| crystal | symmetry | case | method | volume per atom [Å³/atom] |
|---|---|---|---|---|
| MnBa₃O₅ | I4/mcm | - | PBE | 17.6 |
| UNiBa₂O₆ | Fm-3m | - | HSE06 | 14.5 |
| AsP | Cmc2₁ | - | r2SCAN+rVV10 | 21.6 |
| VKCsF₇ | Cmme | - | r2SCAN+U | 18.0 |
| Lu₂OCl | P-3m1 | - | r2SCAN+rVV10 | 18.7 |
| Ta10Ni3Ge3 | Fmm2 | - | r²SCAN | 15.8 |
| AlGa₂Te₃ | C2/m | - | r2SCAN+rVV10 | 30.8 |
| PaNiP | I41md | - | r²SCAN | 16.7 |
| EuLaNaH₆ | P3 | - | r²SCAN | 13.4 |
| Fe₂PbSrO₆ | Fm-3m | - | r2SCAN+rVV10 | 11.3 |
| Be₂MgSe₃ | C2 | - | r²SCAN | 19.9 |
| Sn₃Pt₅Mg₅Y₂ | P3m1 | - | PBE | 21.8 |
| Be₂EuGe₂ | I4/mmm | - | r²SCAN | 16.4 |
| Ba2Be3O5 | P-421m | - | r²SCAN | 14.7 |
| Ga₂Nb₃Ti₃B | P-62m | nonmagnetic calculation | r²SCAN | 15.8 |
| CaCu2O2 | I-42d | - | r²SCAN | 15.2 |